DFT results

Compound  Space group  experiment  Method  Result
SrPd3Cu2  P6/mmm  -  DFT (r2SCAN)  formation energy per atom -0.39 eV atom⁻¹
LiSi  #123  LiSi (I41/a): density = 1.852 g/cm³  DFT (r2SCAN)  theoretical density 2.12 g/cm³; energy relative to the most stable decomposition products 65 meV per atom; E_coh 3.26 eV atom⁻¹; density of states at the Fermi energy 0.24 per eV per atom